First-principles data

When the gas-phase reaction YCp2(SH) → YCp2 + SH is calculated with a collision-limit estimate on ωB97M(2)//PBE0-D3(BJ) (remark: not checked against measurements), the log10 of an upper bound on the high-pressure rate constant in s⁻¹ (200 °C) is -28.0, the log10 of an upper bound on the high-pressure rate constant in s⁻¹ (300 °C) is -20.1 and the log10 of an upper bound on the high-pressure rate constant in s⁻¹ (400 °C) is -14.5.

We ran DD-PBE0 on N on O's site in amorphous In-Ga-Zn oxide (In:Ga:Zn = 2:1:1) (at an O site originally bonded to Ga at 1.84 Å, Zn at 1.86 Å, In at 2.14 Å) (remark: a learned potential made the glass; not checked against measurements, and a related check on crystals missed; a single hole may be bound too weakly; one site in one model; includes a lasting rearrangement of the glass) and found that its effective correlation energy U is -0.78 eV.

When the aqueous cleavage of the Si-Si bond of SiH3-SiH3 (a cluster model of silicon) by H2F3⁻ (3 further explicit waters, etchant at 1 mol/L, an alternative to the lowest path found, associative path) is calculated with ωB97M-V/SMD//B3LYP-D4 (remark: this method missed its lab check), the Gibbs energy barrier at 25 °C (largest rise from the reactants or any minimum reached first) is 98.0 kJ/mol.

When the homogeneous gas-phase addition reaction Rh(acac)(1,5-COD) + SiH4 → RhH(SiH3)(acac)(1,5-COD) (acac: acetylacetonate, cod: 1,5-cyclooctadiene) is calculated with transition-state theory with Eckart tunneling on PW6B95-D3(BJ)//ωB97X-D3(BJ) (remark: the same calculation in ωB97M-V missed its lab check on rates; may be far slower at low pressure), the log10 of the rate constant in cm³ molecule⁻¹ s⁻¹ (100 °C, high-pressure limit) is -18.6, the log10 of the rate constant in cm³ molecule⁻¹ s⁻¹ (200 °C, high-pressure limit) is -17.5, the log10 of the rate constant in cm³ molecule⁻¹ s⁻¹ (300 °C, high-pressure limit) is -16.8 and the log10 of the rate constant in cm³ molecule⁻¹ s⁻¹ (400 °C, high-pressure limit) is -16.3.

We ran DFT (r2SCAN) on a Zn atom (bonded to 4 O; 3.54 Å from the defect) at interstitial H (charge -1; as H on metal; nearest metals Zn at 1.7 Å, In at 1.9 Å, Zn at 3.0 Å, Ga at 3.3 Å and Ga at 3.5 Å) in a-InGaZnO4 at a low density of 5.53 g/cm³ (remark: such values missed their lab check; a learned potential made the glass; usually not the lowest form at this charge) and found that its quadrupole coupling C_Q of ⁶⁷Zn is 44.1 MHz and its field-gradient asymmetry η is 0.50.

We ran ωB97M-V//PBE0-D3(BJ) on the gas-phase reaction MoF4Cl → MoF3Cl + F and found that its bond dissociation enthalpy at 298 K is 371.1 kJ/mol, its Gibbs energy of reaction at 298 K and 1 bar is 327 kJ/mol, its Gibbs energy of reaction at 500 K and 1 bar is 297 kJ/mol and its Gibbs energy of reaction at 700 K and 1 bar is 268 kJ/mol.

We ran PBEsol ΔSCF on r²SCAN+rVV10 geometries on a C atom (bonded to H, 2 C and Co, and to Mo of the surface) of intact adsorbed CoCp2 on clean Mo(110) surface (adsorbate coverage of 0.89 per nm²) (remark: not checked against measurements; partly dissociated, with a bond stretched by over 18%) and found that its core-level C 1s binding-energy shift (relative to C bonded to 4 H in gaseous CH4, after adding the adsorbate-free surface's work function) is -1.48 eV.

When P42/nmc-phase ZrO2 whose cation sites are 6.25% Er and whose O sites are 1.56% vacant, the vacancies compensating the dopant (zero stress, one Zr30Er2O63 special quasirandom structure (SQS)) is calculated with DFT (LDA) (remark: the same calculation in r2SCAN+rVV10 missed its lab check), the mean static permittivity (at fixed strain) is 35.8, the lowest principal static permittivity (at fixed strain) is 23.2, the middle principal static permittivity (at fixed strain) is 40.7 and the highest principal static permittivity (at fixed strain) is 43.4.